Simulation summary

With HSE, we obtain for W_C in Si2CN4 (space group Aea2) a distance from the W atom to its nearest neighbour, N (charge -4) of 1.79 Å and a displacement of the W atom from the lattice site (charge -4) of 1.56 Å.

With r²SCAN, we obtain for interstitial W in Al7BN8 (space group Cm) (an ordered alloy) (remark: this charge state isn't settled) a distance from the W atom to its nearest neighbour, N (charge +6) of 1.80 Å, a distance from the W atom to its nearest neighbour, N (charge +5) of 1.79 Å, a distance from the W atom to its nearest neighbour, B (charge +2) of 1.95 Å, a distance from the W atom to its nearest neighbour, B (charge +1) of 1.89 Å, a distance from the W atom to its nearest neighbour, B (charge 0) of 1.83 Å and a distance from the W atom to its nearest neighbour, B (charge -1) of 1.85 Å.